Computed values

compound; symmetry; case; functional; remark; ¹⁷O A-tensor eigenvalue of smallest magnitude [MHz]; ¹⁷O A-tensor eigenvalue of intermediate magnitude [MHz]; largest-magnitude principal value of the ¹⁷O hyperfine tensor [MHz]; core-polarization contribution to the ¹⁷O isotropic hyperfine coupling constant [MHz]
monoclinic HfO2; P21/c; Ca on Hf's site next to S on O's site, charge +1, spin 1/2, on the O site with 3 Hf at a mean 2.08 Å, about C1 symmetry, nucleus: O with 1 S at 1.64 Å, 2 Hf at 2.19 to 2.26 Å and 1 Ca at 2.38 Å, 1.64 Å from the atom with the most spin; HSE06; this charge is never the stable one; 3.29; 7.27; -73.1; 20.3